DFT results

Crystal; Symmetry; Theory; Result
trigonal Ba2Pd12Bi7 intermetallic; P-3, trigonal; r2SCAN+rVV10; "G 18 GPa; modulus of elasticity 50 GPa"
SrAgAsO4; Cmcm; DFT (r2SCAN); "Debye sound velocity 2.42 km s⁻¹; longitudinal sound velocity along the fastest direction 5.29 km s⁻¹; minimum sound velocity over all directions 1.49 km s⁻¹; acoustic impedance Z (polycrystal) 25.0 MRayl; minimum lattice thermal conductivity at 300 K (Cahill model) 0.76 W m⁻¹ K⁻¹"
Nd4Mg3Co2; P2/m; DFT (r2SCAN); "ρ_calc 5.45 g/cm3; decomposition energy (negative if stable) 35 meV/atom; electronic DOS g(EF) 0.82 per eV per atom"
hexagonal AgCuGa2O4 (silver copper gallium oxide); P-6m2, hexagonal; DFT (r2SCAN); cell volume per atom 11 Å3/atom